First-principles data

[HSE06 hybrid DFT] zinc-blende InP (space group #216), oxygen incorporated on the phosphorus sublattice (O_P) (remark: this method missed its lab check): highest stable charge state = 1 e
[rev-vdW-DF2] the reaction CH3C(O)O* + O* → CH2C(O)O* + OH* on Ru(0001) (remark: this method missed its lab check; the barrier may be too low, as DFT didn't follow the whole path): activation energy relative to the separately adsorbed reactants = 1.89 eV
[HSE06 hybrid DFT] ZnGaInO4 (space group #10), aluminum–vacancy defect pair (Al_Zn–V_In), with its cations ordered, in its lowest form at each charge (remark: the supercell may bias an open shell's anisotropy; not checked against measurements): lowest diagonal component of the elastic dipole tensor in its principal axes, for charge state -1 and a Fermi level at the valence band edge (positive if it swells the crystal) = -7.7 eV, middle eigenvalue of the elastic dipole tensor, charge state -1, EF at the valence band maximum (positive for lattice expansion) = -3.7 eV, largest elastic dipole eigenvalue at charge -1, Fermi energy at the valence-band maximum (positive if the lattice expands) = -1.6 eV
[transition-state theory on r2SCAN+rVV10] a-SiO_x with x = 1.5 (simulation cell: Si44O66), reaction Si-O + HF → Si-F + H-O of one molecule with one Si-O bond, at one 1.63 Å bond picked as typical, with the attacked Si bonded to 3 O and 1 Si, and the leaving O to 2 Si at an angle of 146° to the bond (remark: not checked against measurements; the glass is a bond-switching model; no tunnelling or back reaction): decadic logarithm of the kinetic prefactor in s⁻¹ with the zero-point vibrational term at 900 °C = 11.6